{"compound": "tantalum silicide TaSi2", "space_group": "P3_212", "system": "Ir atom occupying a Si lattice site, 1 in every 18 substituted", "method": "r2SCAN", "ΔE_sub [eV]": 1.05}
{"compound": "(110) intermetallic Co2PtCu2 surface", "space_group": "Immm", "system": "slab thickness = 6.3 Å", "method": "HSE06", "calculated electronic band gap [eV]": 0.00}
{"compound": "(100) intermetallic CaScPt2Al surface", "space_group": "I-4m2", "system": "slab thickness = 6.2 Å", "method": "HSE06", "density of states within about 0.2 eV of the Fermi energy [states/eV per atom]": 0.385}
{"compound": "copper gallium germanide CuGa3Ge", "space_group": "P3_121", "method": "PBEsol", "calculated electronic band gap [eV]": 0.00}
{"compound": "pyrite IrO2", "system": "Cd atom occupying an Ir lattice site, 1 in every 16 substituted", "method": "r2SCAN", "unit cell dimension a [angstrom]": 4.906, "doped-site bond distance d_avg, averaged over the 6 nearest neighbours [angstrom]": 2.174, "change in average atomic volume [%]": 1.520}
{"compound": "RbK2Mn2F7", "space_group": "I4/mmm", "method": "AM05", "remark": "not the ground state", "maximum local spin moment [Bohr magnetons]": 4.556}
{"compound": "Sn4SiGe5", "space_group": "Cm", "system": "neutral Si-on-Sn antisite (site 2 of 4), 30-atom cell, from the pure elements", "method": "optB88-vdW", "defect formation enthalpy ΔHf [eV]": 0.16}
{"compound": "Cd4HgSeTe4", "space_group": "Cm", "method": "HSE06", "unit cell dimension a [angstrom]": 23.81, "b [angstrom]": 4.586, "lattice constant c [angstrom]": 6.468, "ρ_calc [g/cc]": 6.057, "average distance from each atom to its closest neighbor [angstrom]": 2.769, "β (conventional cell) [deg]": 105.7}
{"compound": "BaIr2BP", "space_group": "I4mm", "system": "C atom occupying a B lattice site, 1 in every 5 substituted", "method": "TM", "remark": "doubtful: it includes the strain energy of another functional's geometry", "ΔE_sub [eV]": 1.68}
{"compound": "magnesium cadmium selenide MgCd4Se5", "space_group": "I-4", "method": "HSE06", "calculated maximum bandgap in the neighbourhood of the Fermi energy [eV]": 1.885, "calculated highest occupied to lowest unoccupied eigenvalue gap [eV]": 1.885}
{"compound": "InSb2Se", "system": "neutral In vacancy in a sheet, 36 atoms per supercell, pure elements as reference", "method": "PET-OMAD-S (machine-learned potential)", "defect formation enthalpy ΔHf [eV]": 1.57}
{"compound": "EuIr2Si2", "space_group": "I4/mmm", "system": "(100) surface, 6.1 Å film", "method": "PBEsol", "work function φ [eV]": 4.23}
{"compound": "intermetallic CaCu4Zn4", "system": "thin (101)-oriented layer, roughly 11 angstroms thick, using the ordered phase's crystallographic axes, outermost copper atoms replaced by manganese", "method": "HSE06", "work function φ [eV]": 3.83}
{"compound": "D03 Fe3Ga", "system": "Ni atom occupying a Fe lattice site (next to 8 Fe), 1 in every 24 substituted", "method": "r2SCAN", "unit cell dimension a [angstrom]": 5.792, "doped-site bond distance d_avg, averaged over the 8 nearest neighbours [angstrom]": 2.493, "change in average atomic volume [%]": -0.147}
{"compound": "Hf5SnSb2", "space_group": "I4/mcm", "system": "(101) surface, 7.5 Å film", "method": "r2SCAN", "work function φ [eV]": 3.88}
{"compound": "magnesium vanadium oxide MgV4O10", "space_group": "P-1", "system": "Mo atom occupying a vanadium lattice site (4-fold site), 1 in every 8 substituted", "method": "r2SCAN0", "calculated highest occupied to lowest unoccupied eigenvalue gap [eV]": 3.207, "total spin moment ms of the cell [Bohr magnetons]": 5, "maximum local spin moment [Bohr magnetons]": 1.579}